## Ag2SnTe2Se [#36], temperature: 100
r²SCAN results
highest principal lattice thermal conductivity (LTC) at 100 K from an r2SCAN phonon BTE calculation: 2.52 W m-1 K-1
isotopically pure average lattice thermal conductivity at 100 K (r2SCAN, BTE): 2.28 W m-1 K-1
τ_4ph⁻¹/τ_tot⁻¹ for heat-carrying modes (r2SCAN-BTE, T = 100 K): 17.6 %
phonon mean free path at 50% cumulative lattice thermal conductivity at 100 K (BTE, r2SCAN): 201.0 nm
BTE-calculated LTC along the a axis at 100 K using r2SCAN: 2.14 W m-1 K-1
lattice thermal cond. κ_latt ∥ b (T = 100 K, r2SCAN, Boltzmann eq.): 2.12 W m-1 K-1

## SrCa2Y6O12 [#174], (11-20) surface
r²SCAN results
surface energy per unit area: 1.07 J/m2

## Gd2Os3Al [#194], (10-11) surface
r²SCAN results
surface energy per unit area: 1.79 J/m2

## dihafnium silicide [#140]
r²SCAN results
density: 11.50 g/cm³
formation energy ΔE_cp relative to the most competing phases: -75 meV/atom
E_coh per atom: 6.59 eV per atom
total density of states (TDOS) at E_F: 0.38 per eV per atom
measured: density 11.49 g/cm³ (Al2Cu type)

## Ti3RhC2 [P63/mmc], (10-10) surface
r²SCAN results
work function φ: 4.25 eV

## Ag2CdGeTe4 [#82]
Boltzmann equation in r²SCAN+rVV10 results
ratio of coherence conductivity κ_c to total lattice thermal conductivity κ_L at 300 K (BTE with the r2SCAN functional): 11.91 %
κ_L anisotropy (max/min) at 300 K from the r²SCAN phonon BTE: 1.08
lowest principal lattice thermal conductivity at 300 K from the phonon Boltzmann equation with r2SCAN force constants: 0.78 W m-1 K-1
mean relative spectral width of the phonon modes at 300 K from Boltzmann transport theory at the r²SCAN level: 5.36 %
orientation-averaged phonon thermal conductivity at 300 K from r²SCAN Boltzmann transport calculations: 0.82 W m-1 K-1
r²SCAN+rVV10 κ_l,avg at T = 300 K and grain size d = 20 nm: 0.435 W m-1 K-1

## SnSb3 [#166]
derived from Eliashberg theory (on r²SCAN's linear response, with PBEsol's spin-orbit correction) results
defect-free depairing current density j_dp: 0.77 MA/cm²

## Ga4SnSb2Te [I-42m]
r²SCAN+rVV10 results
calculated energy band gap: 0.46 eV

## GaAlSb2 [P-4m2]
r²SCAN with independent particles and HSE06's gap, at long wavelengths results
Δn(ω→0) in the IPA: 0.003
independent-particle refractive index in the long-wavelength limit: 3.40

## K2LiBO3 [#5]
r²SCAN results
E_f: -2.23 eV per atom

## Be2Si2As3P [#5], (001) surface
r²SCAN results
surface energy per unit area: 1.09 J/m2

## Hg3BeTe4 [P-43m]
r²SCAN's bands fitted to HSE06's (with spin-orbit coupling) results
E_g used (HSE06+SOC): 0.63 eV

## Sc2CoIn8 [#123]
r²SCAN results
total magnetic moment per atom: 0.00 μ_B/atom

## inverse Heusler Fe2CoAl, (110) surface
r²SCAN results
surface energy per unit area: 2.20 J/m2

## In5SnSb3Te [#1], temperature: 300
HSE results
remark: k-mesh untested
lattice thermal conductivity along the most conductive direction at 300 K from the Boltzmann transport equation with HSE06: 6.00 W m-1 K-1
average isotopically pure lattice thermal conductivity at 300 K (BTE, HSE06): 5.95 W m-1 K-1
HSE06 lattice thermal conductivity in the a direction at 300 K from the phonon BTE: 5.89 W m-1 K-1
bb component of the lattice thermal conductivity tensor at 300 K (BTE with HSE06 force constants): 5.96 W m-1 K-1
HSE06 lattice thermal conductivity κ_lat in the c direction at 300 K from the phonon Boltzmann equation: 5.89 W m-1 K-1

## Sr3Al2As4 [#15], (101) surface
r²SCAN+rVV10 results
ionization energy: 4.04 eV

## ZrGeSi [#15]
r²SCAN results
defect-free London length λ_L calculated with r2SCAN, including the spin-orbit correction if any: 42 nm
r2SCAN superconducting coherence length in the clean limit, including any spin-orbit correction: 1593 nm
electron–phonon coupling constant times mean square phonon energy (r2SCAN, including any spin–orbit correction): 231 meV²
α²F-weighted log-average phonon energy from r2SCAN, including any correction for SOC: 21.0 meV

## hP12-tungsten diboride [#194], (10-12) surface
r²SCAN results
work function φ: 4.70 eV

## orthorhombic YVO3
r²SCAN results
density: 5.56 g/cm³
E_coh per atom: 6.77 eV per atom

## In3Se2 [#166]
r²SCAN+rVV10 results
average volume per atom: 26.4 Å^3/atom

## ZnBeTe2 [I-42d], carriers: electrons
a thermal average over PBEsol's bands (fitted to HSE06's, with spin-orbit coupling) results
n-type conductivity effective mass: 0.39 m_e

## AgZnGa [#156]
r²SCAN results
density: 8.28 g/cm³
formation energy ΔE_cp relative to the most competing phases: 70 meV/atom
E_coh per atom: 2.36 eV per atom
total density of states (TDOS) at E_F: 0.30 per eV per atom

## PbTaSe2 [#187]
r²SCAN, for the best-conducting or the mean polarisation results
remark: above a zero of ε1 at 1.45 eV that is too damped to count
E_pl of the lowest plasmon mode (best-conducting or average polarization): 17.94 eV

## Cs2HgSbBr6 [Fm-3m], (221) surface
r²SCAN+rVV10 results
surface energy per unit area: 0.17 J/m2